SrGaSb [P3m1]
functional: PBEsol
bulk modulus: 41 GPa